Calculated properties

Within r2SCAN+U with independent particles and r2SCAN+U's gap, where absorption reaches 1 per μm, LiCaVO₄ in I2₁2₁2₁, No. 24 (gap: own, wavelength: 589, thickness: 500) (remark: by direct transitions alone, 0.16 eV above the indirect gap) is found to have an optical absorption edge taken at α = 1 μm⁻¹ of 4.16 eV. Within r2SCAN+rVV10 with independent particles and HSE06's gap, where absorption reaches 1 per μm, RbAuBr₄ in P2₁/c, No. 14 (gap: HSE06, wavelength: 589, thickness: 500) (remark: by direct transitions alone, 0.12 eV above the indirect gap) is found to have an optical absorption edge taken at α = 1 μm⁻¹ of 2.55 eV. Within r2SCAN with independent particles and r2SCAN's gap, where absorption reaches 1 per μm, CoSbS in P213 (gap: own, wavelength: 589, thickness: 500) (remark: by direct transitions alone, 0.20 eV above the indirect gap) is found to have an optical absorption edge taken at α = 1 μm⁻¹ of 1.01 eV. Cs₂AgP in Cmcm, No. 63 (gap: HSE06, wavelength: 589, thickness: 500) was studied in PBE with independent particles and HSE06's gap, where absorption reaches 1 per μm, where its optical absorption edge taken at α = 1 μm⁻¹ equals 1.94 eV. Within r2SCAN+rVV10 with independent particles and HSE06's gap, where absorption reaches 1 per μm, Pd₃SeS₃Cl₂ in Cm, No. 8 (gap: HSE06, wavelength: 2000, thickness: 500) (remark: by direct transitions alone, 0.58 eV above the indirect gap) is found to have an optical absorption edge taken at α = 1 μm⁻¹ of 1.85 eV. Within r2SCAN+rVV10 with independent particles and HSE06's gap, where absorption reaches 1 per μm, RbAu2Br6Cl in Cc (gap: HSE06, wavelength: 589, thickness: 500) (remark: by direct transitions alone, 0.10 eV above the indirect gap) is found to have an optical absorption edge taken at α = 1 μm⁻¹ of 1.73 eV. Within r2SCAN with independent particles and HSE06's gap, where absorption reaches 1 per μm, ordered Na₂.₅Li₀.₅Sb in P6̄m2, No. 187 (gap: HSE06, wavelength: 808, thickness: 500) is found to have an optical absorption edge taken at α = 1 μm⁻¹ of 1.27 eV. Within r2SCAN+U with independent particles and HSE06's gap, where absorption reaches 1 per μm, ZnMn₄O₅ in I4̄, No. 82 (gap: HSE06, wavelength: 589, thickness: 500) (remark: by direct transitions alone, 0.13 eV above the indirect gap) is found to have an optical absorption edge taken at α = 1 μm⁻¹ of 1.95 eV.